First-principles data

* amorphous In-Ga-Zn oxide (In:Ga:Zn = 1:2:1), O atom (neighbours Ga at 1.87 Å (which has 4 O), Zn at 2.08 Å (4 O), In at 2.18 Å (6 O), In at 2.40 Å (6 O); 2.6 Å from the defect) at an O vacancy (charge +2; the missing O was bonded to 1 In and 2 Ga; nearest metals In at 2.4 Å, Ga at 2.4 Å, Zn at 2.7 Å, Zn at 2.8 Å and Zn at 3.0 Å): r²SCAN (remark: such values missed their lab check; a learned potential made the glass) ¹⁷O C_Q -3.26 MHz, quadrupolar asymmetry 0.82
* amorphous oxide with a metal composition of In:Ga:Zn = 5:1:6, O atom (bonded to 1 In, 1 Ga and 2 Zn at 1.90 to 2.28 Å), pristine, quenched model 5: r2SCAN with semicore states (remark: such values missed their lab check; a learned potential made the glass; the sign means little, as η is near 1) ¹⁷O C_Q 1.87 MHz
* glassy Ga2O3, O atom (bonded to 3 Ga; 3.11 Å from the defect) at interstitial H (charge -1; as a hydroxyl; nearest metals Ga at 2.5 Å, Ga at 2.5 Å, Ga at 2.8 Å, Ga at 2.9 Å and Ga at 3.1 Å): r²SCAN (remark: such values missed their lab check; a learned potential made the glass; metals trap two of the electrons) ¹⁷O C_Q 5.14 MHz, quadrupolar asymmetry 0.14
* amorphous In-Zn-O with In:Zn = 2:1, O atom (bonded to 3 In and 1 Zn; 2.91 Å from the defect) at an O vacancy holding one H (charge +1; as H on metal; the missing O was bonded to 3 In and 1 Zn; nearest metals In at 2.1 Å, In at 2.2 Å, In at 2.5 Å, Zn at 2.7 Å and In at 3.6 Å): r²SCAN (remark: such values missed their lab check; a learned potential made the glass; includes a lasting rearrangement of the glass; the sign means little, as η is near 1) ¹⁷O C_Q 2.49 MHz, quadrupolar asymmetry 0.98